Computed values

Crystal, Symmetry, Theory, Result
Ir2Mg6Zn, P42/mnm, DFT (r2SCAN), DOS at EF with SOC 0.30 per eV per atom; cohesive energy Ec including the spin-orbit interaction 2.98 eV per atom
NiRhPt2, P4/mmm, DFT (r2SCAN), DOS at EF with SOC 1.25 per eV per atom; cohesive energy Ec including the spin-orbit interaction 5.10 eV per atom
AuGaV, C2/m, DFT (r2SCAN), DOS at EF with SOC 0.32 per eV per atom
SbSe2Sn6Te3, C2/m, r²SCAN+rVV10, DOS at EF with SOC 0.34 per eV per atom
Au8Ni4Y, I4/mmm, DFT (r2SCAN), DOS at EF with SOC 0.55 per eV per atom
IrMg4PtSi2, P-6m2, DFT (r2SCAN), DOS at EF with SOC 0.16 per eV per atom; cohesive energy Ec including the spin-orbit interaction 4.12 eV per atom
Ba2IrPdSr6, Fm-3m, DFT (r2SCAN), DOS at EF with SOC 0.68 per eV per atom
HfTiZn3, Cmcm, DFT (r2SCAN), DOS at EF with SOC 0.65 per eV per atom; cohesive energy Ec including the spin-orbit interaction 3.24 eV per atom
Hf3Zr3ZnSb2, P-62m, DFT (r2SCAN), DOS at EF with SOC 0.44 per eV per atom
Hf4Rh7Si6, Im-3m, DFT (r2SCAN), DOS at EF with SOC 0.31 per eV per atom; cohesive energy Ec including the spin-orbit interaction 6.27 eV per atom
Al3Au4Cu2, C2/c, DFT (r2SCAN), DOS at EF with SOC 0.27 per eV per atom
PdPt2Sn4, R-3m, DFT (r2SCAN), DOS at EF with SOC 0.31 per eV per atom